crystal  space group  system  method  remark  result
hexagonal C2MoSi  No. 186  +2% biaxial strain parallel to (0001), zero out-of-plane strain  DFT (PBE)  doubtful: the average over energy may be far from the value at the Fermi level itself, and can even change the other way  electronic DOS in a window of about ±0.2 eV centered on the Fermi energy 0.348 states/eV per atom
IrCo3  Pm-3m  -  DFT (PBE)  -  electronic DOS in a window of about ±0.2 eV centered on the Fermi energy 1.492 states/eV per atom; average vF 2.948 10⁵ m/s; spin polarization ratio near the Fermi energy -32.32 %; largest atomic spin magnetic moment 1.603 μ_B
orthorhombic intermetallic NiAuSn8  No. 21  -  DFT (PBEsol)  -  electronic DOS in a window of about ±0.2 eV centered on the Fermi energy 0.389 states/eV per atom; polycrystalline shear modulus in the Voigt-Reuss-Hill approximation 24.89 GPa; VRH-averaged elastic modulus E 66.25 GPa
tetragonal hafnium molybdenum nitride HfMoN2  No. 123  -  DFT (r2SCAN)  -  electronic DOS in a window of about ±0.2 eV centered on the Fermi energy 0.618 states/eV per atom; average vF 4.919 10⁵ m/s